1. Ca5FSi3 [I4/mcm]: HSE06 hybrid DFT sizes of the largest moments within atomic spheres (Si) 0.11 μB
2. F6MnSrZn [P312]: HSE06 hybrid DFT sizes of the largest moments within atomic spheres (Mn) 4.28 μB